Simulation summary

[DD-PBE0 on HSE06 geometries] β-silicon nitride, scandium-for-silicon substitution (Sc(Si)), charge 0, spin 1/2, about Cs symmetry, nucleus: Si with 4 N at 1.66 to 1.77 Å, 3.61 Å from the atom with the most spin, mean of 2 alike (remark: the isotropic part lacks core polarization): isotropic ²⁹Si hyperfine coupling a = 3.88 MHz, axial ²⁹Si hyperfine coupling b (A∥ = a + 2b) = -0.29 MHz
[DD-PBE0 on HSE06 geometries] 4H-silicon carbide (P6₃mc, hexagonal), oxygen in an interstitial position complexed with a gallium-for-silicon substitution (Oᵢ–Ga(Si)), 4H polytype, charge 0, spin 1/2, on the quasi-cubic site of Si, about Cs symmetry, nucleus: Si with 1 O at 1.65 Å and 3 C at 1.84 to 1.85 Å, 2.63 Å from the atom with the most spin (remark: the isotropic part lacks core polarization): isotropic ²⁹Si hyperfine coupling a = -58.2 MHz, axial ²⁹Si hyperfine coupling b (A∥ = a + 2b) = -4.09 MHz
[DD-PBE0 on HSE06 geometries] hafnium silicate (I4₁/amd, tetragonal), antisite silicon on the hafnium sublattice complexed with antisite silicon on the hafnium sublattice (Si(Hf)–Si(Hf)), charge +3, spin 3/2, about C1 symmetry, nucleus: Si with 4 O at 1.60 to 1.70 Å, 1.7 Å from the atom with the most spin (remark: the isotropic part lacks core polarization): isotropic ²⁹Si hyperfine coupling a = 10.9 MHz, axial ²⁹Si hyperfine coupling b (A∥ = a + 2b) = -0.38 MHz
[r2SCAN on HSE06 geometries] silicon, substitutional bismuth impurity complexed with a substitutional gold impurity (Bi(Si)–Au(Si)), charge -1, spin 1/2, about C1 symmetry, nucleus: Si with 4 Si at 2.32 to 2.36 Å, 6.08 Å from the atom with the most spin (remark: the isotropic part lacks core polarization): isotropic ²⁹Si hyperfine coupling a = -24.0 MHz, axial ²⁹Si hyperfine coupling b (A∥ = a + 2b) = -2.98 MHz
[HSE06 hybrid DFT] α-quartz silica, zirconium-for-silicon substitution complexed with a gallium-for-silicon substitution (Zr(Si)–Ga(Si)), charge 0, spin 1/2, about C1 symmetry, nucleus: Si with 4 O at 1.60 to 1.62 Å, 4.84 Å from the atom with the most spin (remark: HSE06, which gave the structure, may spread the hole too far; the isotropic part lacks core polarization): isotropic ²⁹Si hyperfine coupling a = 0.62 MHz, axial ²⁹Si hyperfine coupling b (A∥ = a + 2b) = -0.13 MHz
[DD-PBE0 on HSE06 geometries] disilicon dinitride oxide (Cmc2₁, orthorhombic), scandium-for-silicon substitution (Sc(Si)), charge 0, spin 1/2, about C1 symmetry, nucleus: Si with 1 O at 1.61 Å and 3 N at 1.71 to 1.75 Å, 1.75 Å from the atom with the most spin (remark: the isotropic part lacks core polarization): isotropic ²⁹Si hyperfine coupling a = 28.3 MHz, axial ²⁹Si hyperfine coupling b (A∥ = a + 2b) = 0.21 MHz
[r2SCAN on HSE06 geometries] monoclinic hafnium oxide, lithium in an interstitial position complexed with a silicon-for-hafnium substitution (Liᵢ–Si(Hf)), charge 0, spin 1/2, about C1 symmetry, nucleus: Si with 3 O at 1.64 to 1.67 Å and 1 Li at 2.36 Å, part of the defect and with the most spin (remark: this charge is never the stable one; the isotropic part lacks core polarization): isotropic ²⁹Si hyperfine coupling a = -1319 MHz, axial ²⁹Si hyperfine coupling b (A∥ = a + 2b) = -61.9 MHz
[r2SCAN on HSE06 geometries] A-type lanthanum oxide, interstitial oxygen complexed with a silicon-for-lanthanum substitution (Oᵢ–Si(La)), charge +2, spin 1/2, about Cs symmetry, nucleus: Si with 4 O at 1.65 to 1.68 Å, part of the defect, 2.96 Å from the atom with the most spin (remark: the isotropic part lacks core polarization): isotropic ²⁹Si hyperfine coupling a = 1.60 MHz, axial ²⁹Si hyperfine coupling b (A∥ = a + 2b) = -0.39 MHz
[DD-PBE0 on HSE06 geometries] zinc-blende Si₀.₅Ge₀.₅, tungsten in an interstitial position (Wᵢ), an ordered alloy, charge +1, spin 1/2, about C3v symmetry, nucleus: Si with 4 Ge at 2.39 to 2.40 Å, 4.62 Å from the atom with the most spin, mean of 3 alike (remark: sensitive to the k-mesh; the isotropic part lacks core polarization): isotropic ²⁹Si hyperfine coupling a = -5.97 MHz, axial ²⁹Si hyperfine coupling b (A∥ = a + 2b) = -0.37 MHz